DFT results

At the transition-state theory on rev-vdW-DF2//r²SCAN+rVV10 level, the reaction Cl* + H* → HCl(g) (recombinative desorption) at two bonded surface atoms (Ge-Cl and Ge-H) on otherwise H-covered Si(110) (1.25 nm² cell) (remark: r2SCAN+rVV10 missed its lab check on barriers; the products lie above the transition state) shows a log10 of the rate constant of crossing the barrier in s⁻¹ (400 °C) of 0.4, a log10 of the rate constant of crossing the barrier in s⁻¹ (600 °C) of 3.4, a log10 of the rate constant of crossing the barrier in s⁻¹ (800 °C) of 5.2 and a log10 of the rate constant of crossing the barrier in s⁻¹ (1000 °C) of 6.5. According to transition-state theory on RPBE//r²SCAN+rVV10, the reaction PH3(g) → PH2* + H* (dissociative adsorption) at the two atoms of one dimer (bare Si and bare Si) on clean Si(001)-2×1, strained by −3.0% in its plane (2.22 nm² cell) (remark: r2SCAN+rVV10 missed its lab check on barriers) has a log10 of the rate constant of crossing the barrier in s⁻¹ (from the adsorbed state, 800 °C) of 9.5 and a log10 of the rate constant of crossing the barrier in s⁻¹ (from the adsorbed state, 1000 °C) of 10.0. According to transition-state theory on rev-vdW-DF2//r²SCAN+rVV10, the etch step (*O)3Ge(OH) + HF(g) + H2O(g) → (*O)3GeF + H2O(g) + H2O(g) (HF replacing OH, with H2O as the proton's relay; Ge in place of the reacting Si atom) on OH-terminated SiO2(101) (α-cristobalite, single silanols, 4.9 OH nm⁻²) (1.63 nm² cell) (remark: r2SCAN+rVV10 missed its lab check on barriers; a lower path may exist; the products lie above the transition state) has a log10 of the rate constant of crossing the barrier in s⁻¹ (from the adsorbed state, 25 °C) of 0.8, a log10 of the rate constant of crossing the barrier in s⁻¹ (from the adsorbed state, 250 °C) of 5.6 and a log10 of the rate constant of crossing the barrier in s⁻¹ (from the adsorbed state, 600 °C) of 8.1.